Calculated properties

According to r²SCAN, Mg7Ga3 (space group P63mc, #186) has a bulk elastic modulus of 44 GPa. At the r²SCAN level, Ba2OsO5 (space group Pnma, #62) (nonmagnetic calculation) shows a bulk elastic modulus of 96 GPa. According to r²SCAN, BaLaY3Si3O13 (space group P-1, #2) has a bulk elastic modulus of 128 GPa. At the r²SCAN level, π-TmBO3 shows a bulk elastic modulus of 190 GPa. At the r²SCAN level, AlRhO3 (space group P63/mmc, #194) shows a bulk elastic modulus of 246 GPa. At the r²SCAN level, LiAg6Au (space group P4/mmm) shows a bulk elastic modulus of 95 GPa. At the r2SCAN+rVV10 level, Cs2CdGeSe4 (space group C2/c) shows a bulk elastic modulus of 24 GPa. At the r2SCAN+rVV10 level, CaNiCo2O6 (space group C2/m, #12) shows a bulk elastic modulus of 135 GPa. According to r2SCAN+rVV10, KYCu2P2 (space group P-3m1, #164) has a bulk elastic modulus of 66 GPa. At the r²SCAN level, AcTiO3 (space group Pm-3m, #221) shows a bulk elastic modulus of 184 GPa. At the r²SCAN level, Na2Hf3S6 (space group C2/m, #12) shows a bulk elastic modulus of 52 GPa. According to r2SCAN+rVV10, Cs3Rb5(SH)4I4 (space group R3m) has a bulk elastic modulus of 11 GPa. According to r2SCAN+rVV10, CdZnGe2As4 (space group I-4) has a bulk elastic modulus of 68 GPa. According to r²SCAN, HfNi2Zn (space group Fm-3m) has a bulk elastic modulus of 170 GPa. At the r²SCAN level, La2AlI2 (space group P-3m1, #164) shows a bulk elastic modulus of 14 GPa. According to r²SCAN, La2Zn17 (space group R-3m, #166) has a bulk elastic modulus of 87 GPa. According to r²SCAN, PdIBr (space group P42/n, #86) has a bulk elastic modulus of 9 GPa. According to r²SCAN, Cu3TaTe3Se (space group R3m, #160) has a bulk elastic modulus of 35 GPa. According to r2SCAN+rVV10, Ge2SeS (space group P21/m, #11) has a bulk elastic modulus of 28 GPa. According to r²SCAN, MgHfN2 (space group R-3m, #166) has a bulk elastic modulus of 197 GPa. At the r2SCAN+rVV10 level, Mn2ZnAl6Sb6Te3 (space group R3, #146) shows a bulk elastic modulus of 53 GPa. At the r2SCAN+rVV10 level, CoAsS (space group Pmn21) shows a bulk elastic modulus of 147 GPa. According to r²SCAN, Sn2Ge3SiO12 (space group Cmm2, #35) has a bulk elastic modulus of 242 GPa. According to r²SCAN, Hf2SnO6 (space group P21/c, #14) has a bulk elastic modulus of 203 GPa.